First-principles data

Li substituting for Ga in CaRh3GaGe (P-6m2) (1 in 6) was studied in HSEsol, where its DOS near E_F (about ±0.4 eV) equals 0.338 states/eV per atom.

The neutral B self-interstitial (Bᵢ) in rhombohedral VB₃ (R3̄m) (32 atoms/cell) was studied in r²SCAN, where its DOS near E_F (about ±0.4 eV) equals 0.214 states/eV per atom.

Within BEEF-vdW, Y6Ge3Se2Te (C2/m) is found to have a DOS near E_F (about ±0.4 eV) of 0.239 states/eV per atom.

monoclinic NbMoS₃Se (Cm) was studied in OFR2, where its DOS near E_F (about ±0.4 eV) equals 0.386 states/eV per atom, its spin polarization ratio near the Fermi energy equals 0.61 % and its largest local spin magnetic moment μ_spin equals 0.242 Bohr magnetons.

Within HSE06, Hf2Zr5TaON7 (P1) (middle pair) is found to have a DOS near E_F (about ±0.4 eV) of 0.246 states/eV per atom.

B2 NiMn (Pm-3m) was studied in LDA, where its DOS near E_F (about ±0.4 eV) equals 0.716 states/eV per atom, its spin polarization ratio near the Fermi energy equals -46.54 % and its largest local spin magnetic moment μ_spin equals 3.627 Bohr magnetons.

Within r²SCAN, a neutral Sr antisite on the Sb site (Sr(Sb)) in hexagonal SrPdSb (P6₃/mmc) (24 atoms/cell) (remark: doubtful) is found to have a DOS near E_F (about ±0.4 eV) of 0.390 states/eV per atom.

Within optPBE-vdW, an Au-on-Co substitution (Au(Co)) (next to 4 Co and 8 Pt) in tetragonal FeCo₂Pt₃Ni₂ (P4mm) (25% Au substitution) is found to have a DOS near E_F (about ±0.4 eV) of 1.259 states/eV per atom, a spin polarization ratio near the Fermi energy of -47.45 %, a total spin magnetic moment of the cell of 15.47 Bohr magnetons and a largest local spin magnetic moment μ_spin of 2.754 Bohr magnetons.

Within TM, CeNi2 (Fd-3m) is found to have a DOS near E_F (about ±0.4 eV) of 2.185 states/eV per atom.

A Sn-on-Ga substitution (Sn(Ga)) (next to 12 Fe) in triclinic Fe₇Ga₃ (P1̄) (1 of 9 replaced) was studied in PBEsol, where its DOS near E_F (about ±0.4 eV) equals 0.760 states/eV per atom, its spin polarization ratio near the Fermi energy equals -41.84 %, its total spin magnetic moment of the cell equals 45.89 Bohr magnetons and its largest local spin magnetic moment μ_spin equals 2.344 Bohr magnetons.

Within LDA, a Mg-on-vanadium substitution (Mg(V)) in hexagonal ordered VCl₁.₅Br₁.₅ (P6̄2m) (1 of 6 replaced) is found to have a DOS near E_F (about ±0.4 eV) of 0.609 states/eV per atom, a spin polarization ratio near the Fermi energy of 86.07 %, a total spin magnetic moment of the cell of 8.998 Bohr magnetons and a largest local spin magnetic moment μ_spin of 1.855 Bohr magnetons.

Within HSE06, a Ta-on-Zr substitution (Ta(Zr)) in cubic Zr₃Zn₃N (Fd3̄m) (1 of 12 replaced) is found to have a DOS near E_F (about ±0.4 eV) of 0.504 states/eV per atom.

tetragonal ordered Hf₀.₆Ti₀.₄N (I4/mmm) was studied in PBEsol, where its DOS near E_F (about ±0.4 eV) equals 0.386 states/eV per atom.

Within r²SCAN, a Mg-on-In substitution (Mg(In)) in cubic Ag₇In (Fm3̄m) (1 of 4 replaced) is found to have a DOS near E_F (about ±0.4 eV) of 0.252 states/eV per atom.

A Re-on-Ga substitution (Re(Ga)) in tetragonal MnGaGe (P4/nmm) (1 of 8 replaced) was studied in PBEsol, where its DOS near E_F (about ±0.4 eV) equals 0.602 states/eV per atom, its spin polarization ratio near the Fermi energy equals -22.14 %, its total spin magnetic moment of the cell equals 12.95 Bohr magnetons and its largest local spin magnetic moment μ_spin equals 2.027 Bohr magnetons.

triclinic Au₂Cu₁₃ (P1̄) was studied in BEEF-vdW, where its DOS near E_F (about ±0.4 eV) equals 0.278 states/eV per atom.

orthorhombic Li₂Tl (Cmcm) was studied in WC, where its DOS near E_F (about ±0.4 eV) equals 0.291 states/eV per atom.

Within optPBE-vdW, a neutral vacant Al site (Va(Al)) (site 1 of 5) in tetragonal Y₂CuAl₇ (P4mm) (30 atoms/cell) is found to have a DOS near E_F (about ±0.4 eV) of 0.340 states/eV per atom.

rhombohedral Ca₄HfNb₃N₈ (R3̄m) was studied in PBEsol, where its DOS near E_F (about ±0.4 eV) equals 0.293 states/eV per atom.

Neutral interstitial N (Nᵢ) in hexagonal LaRh₆Ge₄ (P6̄m2) (33 atoms/cell) was studied in HISS, where its DOS near E_F (about ±0.4 eV) equals 0.274 states/eV per atom.

Within HSE06, a Cu-on-vanadium substitution (Cu(V)) in 211 MAX phase V₂AlC (1 of 16 replaced) is found to have a DOS near E_F (about ±0.4 eV) of 0.385 states/eV per atom.

AuCu2Sn3 (R-3) was studied in HSE06, where its DOS near E_F (about ±0.4 eV) equals 0.278 states/eV per atom.

A neutral In antisite on the Ga site (In(Ga)) in monoclinic InGa₂AlAs₄ (C2/m) (32 atoms/cell) was studied in LDA, where its DOS near E_F (about ±0.4 eV) equals 0.385 states/eV per atom.

Within PBEsol, orthorhombic VO₂ (Cmcm) is found to have a DOS near E_F (about ±0.4 eV) of 0.430 states/eV per atom, a spin polarization ratio near the Fermi energy of 86.92 % and a largest local spin magnetic moment μ_spin of 1.545 Bohr magnetons.